Simulation summary

Chevrel-phase BaMo6S8 / r²SCAN / net spin moment 0.13 Bohr magnetons per atom
Y3Si5 (P-62m) / r²SCAN / net spin moment 0.00 Bohr magnetons per atom